Calculated properties

BaZnPbGa2 (Imm2) by DFT (PBEsol) => heat of formation -0.36 eV/atom
TaIrCuIn (F-43m) by HSE06 hybrid DFT (remark: doubtful: it includes the strain energy of another functional's geometry) => heat of formation -0.34 eV/atom
ordered Ge1.75Si0.25C (P3m1) by DFT-LDA (remark: doubtful: it includes the strain energy of another functional's geometry) => heat of formation 0.60 eV/atom
Ba6NiAu (P-31c) by BEEF-vdW => heat of formation -0.24 eV/atom
Sc2Se2Te (R3m) by DFT-LDA => heat of formation -1.58 eV/atom
GaAl4P2As3 (I-4m2) by WC (remark: doubtful: it includes the strain energy of another functional's geometry) => heat of formation -0.47 eV/atom
HfMnIr2Co2Ga2 (P-4m2) by HSE06 hybrid DFT (remark: doubtful: it includes the strain energy of another functional's geometry) => heat of formation -0.65 eV/atom
D022-TiNi3 by RPA@PBEsol (remark: doubtful: it includes the strain energy of another functional's geometry) => heat of formation -0.37 eV/atom; vs expt.: TiNi3 (hexagonal, P63/mmc): formation enthalpy -33.5 kcal/mol (298 K)
Cd2PtO4 (Cmmm) by MACE-MPA-0 (machine-learned potential) => heat of formation -1.00 eV/atom
NbPtAl (P-62m) by r2SCAN meta-GGA => heat of formation -0.67 eV/atom
ordered GeSe0.5S1.5 (Pmc21) by r2SCAN meta-GGA => heat of formation 0.02 eV/atom
In2Ga3As4Sb (I-4m2) by WC (remark: doubtful: it includes the strain energy of another functional's geometry) => heat of formation -0.21 eV/atom
CoPtNi2Si4 (Pm) by DFT (PBEsol) => heat of formation -0.65 eV/atom
NaCl-type mercury sulfide by r2SCAN+D3(BJ) (remark: doubtful) => heat of formation -0.12 eV/atom; vs expt.: HgS (phase not stated): formation enthalpy -58.2 kJ/mol (298 K)
Cs2Tl3I2Br3 (C2/m) by HSE06 hybrid DFT => heat of formation -1.28 eV/atom
AgGa3As2Te2 (P-4m2) by r2SCAN meta-GGA => heat of formation -0.36 eV/atom